Formula & Space group & System & Functional & Density of states N(E) averaged over approximately E$_F$ ± 0.2 eV [states/eV per atom] & Degree of spin polarisation around E$_F$ [%] & Maximum site-projected spin moment [μ_B] \\
\hline
Fe$_3$CoPt$_4$ & C2/m, monoclinic & -0.5% axial strain in the [001] direction & DFT-PBEsol & 0.658 & -39.97 & 3.054 \\